At the optB88-vdW level, a two-dimensional (2D) nanosheet of ScSbSTe2 in R3m (1L) shows a cleavage energy of 0.54 J m⁻².